Computed values

With DD-PBE0, we obtain for fluorine incorporated in place of oxygen in an amorphous oxide of In, Ga and Zn in the atomic ratio 3:1:2 (where the host O had one 1.95 Å bond to Ga and three bonds to In of 2.08, 2.19 and 2.27 Å) (remark: a learned potential made the glass; not checked against measurements; one site in one model) a ΔE_rxn of O vacancy filling (½F2 reference, charge 0 → +1, E_F = E_C, negative when favored) of -3.00 eV and a ΔE_rxn of O vacancy filling (½F2 reference, charge +2 → +1, E_F = E_C, negative when favored) of -5.00 eV.